{"formula": "indium arsenate (InAsO4)", "sg": "P21/c, monoclinic", "xc": "r2SCAN+rVV10", "incompressibility [GPa]": 56}
{"formula": "Mn3Ni10O16", "sg": "C2/m, monoclinic", "xc": "r2SCAN+U", "density [g/cc]": 5.83, "energy above the lowest-energy combination of other phases [meV per atom]": 24}
{"formula": "lithium dimolybdate (Li2Mo2O7)", "sg": "C2/c, monoclinic", "xc": "r2SCAN+U+rVV10", "mean atomic volume [Å³/atom]": 13}
{"formula": "germanium monosulfide (GeS)", "sg": "Pbcn, orthorhombic", "xc": "HSE", "calculated Eg [eV]": 1.6, "experimental value": "GeS (phase not stated): band gap 1.65 eV (indirect, bulk)"}
{"formula": "Zn6PdRh7Te", "sg": "Pmm2, orthorhombic", "xc": "r²SCAN", "formation energy per atom [eV atom⁻¹]": -0.4}
{"formula": "W2Ta2Sc3KO16", "sg": "P2/c, monoclinic", "xc": "r²SCAN", "G-modulus [GPa]": 52, "Young's modulus [GPa]": 135}
{"formula": "KNaGa2Ti4O12", "sg": "C2/c", "xc": "r2SCAN+rVV10", "formation energy per atom [eV atom⁻¹]": -2.9}
{"formula": "K2ZnBe2Te4", "sg": "Pnma", "xc": "r2SCAN+rVV10", "mean atomic volume [Å³/atom]": 29}
{"formula": "Zn2Mo2C", "sg": "P-3m1, trigonal", "xc": "r2SCAN+rVV10", "mean atomic volume [Å³/atom]": 13}
{"formula": "Cd15Mg2Si6B2O32", "sg": "P-1, triclinic", "xc": "r²SCAN", "density [g/cc]": 5.73, "energy above the lowest-energy combination of other phases [meV per atom]": 60, "E_coh [eV atom⁻¹]": 4.70}
{"formula": "SrZrTeO6", "sg": "P312", "xc": "HSE", "calculated smallest valence-to-conduction band separation at the same k-point [eV]": 4.63, "calculated electronic band gap Eg with SOC included [eV]": 4.55}
{"formula": "Mn(H2PO3)(H2PO2)", "sg": "Cc", "xc": "r2SCAN+U+rVV10", "net magnetic moment μ [μB per atom]": 0.0}
{"formula": "LaScB2O6", "sg": "R-3, rhombohedral", "xc": "r²SCAN", "density [g/cc]": 4.24, "energy above the lowest-energy combination of other phases [meV per atom]": 16, "E_coh [eV atom⁻¹]": 7.03}
{"formula": "Zn3MgTeS3", "sg": "P3m1, trigonal", "xc": "DD-RSH-CAM with spin-orbit coupling", "calculated Eg [eV]": 1.7}
{"formula": "LiIn2Al2As3Te2", "sg": "I-4m2", "xc": "r2SCAN+rVV10", "incompressibility [GPa]": 48}
{"formula": "YHf2Au7", "sg": "P4/nmm", "case": "(111) surface", "xc": "r²SCAN", "surface formation energy [J m⁻²]": 1.2}
{"formula": "SnZnSr2N2", "sg": "P4mm, tetragonal", "xc": "r²SCAN", "G-modulus [GPa]": 34, "Young's modulus [GPa]": 86}
{"formula": "zinc metaarsenite (ZnAs2O4)", "sg": "P42/mbc, tetragonal", "xc": "r2SCAN+rVV10", "density [g/cc]": 4.73, "energy above the lowest-energy combination of other phases [meV per atom]": 15, "E_coh [eV atom⁻¹]": 4.14, "experimental value": "ZnAs2O4 (leiteite, P21/c): density 4.62 g/cm³ (single crystal)"}
{"formula": "Pd3Cs2Se4", "sg": "Fmmm, orthorhombic", "xc": "r²SCAN", "density [g/cc]": 5.62, "energy above the lowest-energy combination of other phases [meV per atom]": -84, "E_coh [eV atom⁻¹]": 3.51}
{"formula": "Ti10GaSb6", "sg": "P-31m", "xc": "r²SCAN", "formation energy per atom [eV atom⁻¹]": -0.6}
{"formula": "actinium bromide (AcBr3)", "sg": "P63/m, hexagonal", "xc": "r2SCAN+rVV10", "net magnetic moment μ [μB per atom]": 0.0}
{"formula": "pyrochlore silver antimonate", "xc": "r²SCAN", "density [g/cc]": 6.78, "energy above the lowest-energy combination of other phases [meV per atom]": -40, "E_coh [eV atom⁻¹]": 3.94}
{"formula": "Cs2Cd3S4", "sg": "C2", "xc": "r²SCAN", "formation energy per atom [eV atom⁻¹]": -1.0}
{"formula": "cubic spinel cobalt ferrite", "xc": "r2SCAN+U", "G-modulus [GPa]": 71, "Young's modulus [GPa]": 190}
{"formula": "Al7RbO2N6", "sg": "Cmc21, orthorhombic", "xc": "r2SCAN+rVV10", "formation energy per atom [eV atom⁻¹]": -1.9}
{"formula": "Ir2OsTa", "sg": "Cmcm, orthorhombic", "xc": "r²SCAN", "G-modulus [GPa]": 203, "Young's modulus [GPa]": 510}
{"formula": "Ni8Si8HTe8", "sg": "R3m, rhombohedral", "xc": "r²SCAN", "density [g/cc]": 5.72, "E_coh [eV atom⁻¹]": 3.92, "electronic density of states at the Fermi level N(EF) [per eV per atom]": 0.446}
{"formula": "Tl2WO4", "sg": "Fddd", "case": "(010) surface", "xc": "r2SCAN+rVV10", "surface formation energy [J m⁻²]": 0.2}
{"formula": "NbInO3", "sg": "P2/c, monoclinic", "xc": "GGA-PBEsol", "formation energy per atom [eV atom⁻¹]": -2.1}
{"formula": "Ti16N17", "sg": "I4/m, tetragonal", "case": "(530) facet", "xc": "r2SCAN+rVV10", "work function φ [eV]": 3.0}
{"formula": "V8Li6NaB18F2", "sg": "P3m1, trigonal", "xc": "r²SCAN", "mean atomic volume [Å³/atom]": 10}
{"formula": "NaCaMgZrCo3Si3", "sg": "P4/nmm", "xc": "r2SCAN+rVV10", "formation energy per atom [eV atom⁻¹]": -0.5}